According to r2SCAN meta-GGA, a neutral vacancy on the sulfur sublattice in orthorhombic Sr₂HfS₄ (Pbam) has a vacancy-induced Δμ_tot of 1.53 μ_B.
According to r2SCAN meta-GGA, a neutral vacancy on the iridium sublattice in tetragonal VIr₂ (I4₁/amd) has a vacancy-induced Δμ_tot of -0.52 μ_B.
At the r2SCAN meta-GGA level, a neutral vacancy on the lanthanum sublattice in monoclinic LaRhGe (P2₁/c) shows a vacancy-induced Δμ_tot of 0.00 μ_B.
At the r2SCAN meta-GGA level, a neutral B vacancy in MgGaO(BO3) (Pnma) shows a vacancy-induced Δμ_tot of 1 μ_B.
According to r2SCAN meta-GGA, a neutral Ni vacancy in Pr2NiIr (P21/m) (remark: 4f moments left out) has a vacancy-induced Δμ_tot of 0.00 μ_B.
At the r2SCAN meta-GGA level, a neutral S vacancy in Cu2In2Te3S (C2) shows a vacancy-induced Δμ_tot of 0.00 μ_B.
According to r2SCAN meta-GGA, a neutral Al vacancy in V12Al3C8 (P63/mcm) has a vacancy-induced Δμ_tot of 0.00 μ_B.
According to r2SCAN meta-GGA, a neutral vacancy on the manganese sublattice in tetragonal CaMn₂Ge₂ (I4/mmm) has a vacancy-induced Δμ_tot of 3.95 μ_B.